## TlCrSnTe$_{4}$ (Pm)
r²SCAN+rVV10 results
DOS(E$_{F}$) (with SOC): 0.27 per eV per atom

## Sc$_{6}$Co$_{2}$Ga (Immm)
r2SCAN meta-GGA results
maximum spin moment within an atomic sphere: 0.39 μ_B

## MgNi$_{2}$ (Fd-3m)
r2SCAN meta-GGA results
ΔH$_{f}$: -0.2 eV per atom
expt.: MgNi2 (P63/mmc): formation enthalpy = -55.2 kJ/mol, or -0.191 eV/atom

## Ba8SrPt4 (C2/m)
r2SCAN meta-GGA results
ΔH$_{f}$: -0.7 eV per atom

## Zr$_{2}$MoRh (Fm-3m)
r2SCAN meta-GGA results
density of states at the Fermi energy: 0.74 per eV per atom

## MgTiZn$_{3}$ (P-1)
r2SCAN meta-GGA results
average atomic basin volume of magnesium from Bader analysis: 6.0 Å^3
average atomic basin volume of titanium from Bader analysis: 12.9 Å^3
average atomic basin volume of zinc from Bader analysis: 20.0 Å^3

## Bi(BF$_{4}$)$_{3}$ (P6$_{3}$/m)
r²SCAN shifted to the HSE06 gap results
long-wavelength refractive index: 1.45
ε$_{∞}$: 2.11
index of refraction at 589 nm: 1.46
zero-frequency electronic birefringence Δn(0): 0.001
refractive-index anisotropy at 589 nm: 0.001
Abbe number V$_{d}$: 75

## AmPd$_{2}$ (Fd-3m)
r2SCAN meta-GGA results
shortest Pd–Pd distance: 2.73 Å
shortest Am–Pd bond length: 3.21 Å